Crystal & Symmetry & Theory & Formation enthalpy [eV per atom] \\
\hline
Hg2B2O5 & P21/m & r2SCAN+rVV10 & -1.57 \\
Br$_6$Rb$_2$U & C2/m & r2SCAN+rVV10 & -1.85 \\
BaCFKO$_3$ & P$\bar{6}$m2 & r2SCAN+rVV10 & -2.56 \\
AgF$_4$Lu & I4/mcm & DFT-r2SCAN & -3.29 \\
full-Heusler MnRh$_2$Sb & Fm$\bar{3}$m & DFT-r2SCAN & -0.47 \\
B$_2$TaW & Pnma & DFT-PBE & -0.60 \\
Ba$_2$La$_2$Rh$_7$ & P$\bar{3}$m1 & DFT-r2SCAN & -0.41 \\
Ni$_3$Pd$_2$Sb$_3$Sr & Cmcm & DFT-r2SCAN & -0.46 \\
LaCuO2 & Pnnm & DFT-PBE & -2.22 \\
Cs$_2$F$_5$Mn & P4/mmm & DFT-r2SCAN & -3.04 \\
K4La7Cl25 & P21/m & DFT-r2SCAN & -2.69 \\
Al$_2$O$_7$PbSb$_2$ & R32 & DFT-r2SCAN & -2.14 \\
V3C2 & R-3m & DFT-r2SCAN & -0.60 \\
CuF$_6$MnRb & P$\bar{1}$ & DFT-r2SCAN & -2.60 \\
O$_4$PaRbSr & I4mm & DFT-r2SCAN & -3.18 \\
LuAgCd & P-62m & DFT-r2SCAN & -0.29 \\